With DFT-r2SCAN, we obtain for magnesium selenide in R3m a unit cell dimension a of 8.433 Å and a unit-cell parameter c of 30.75 Å.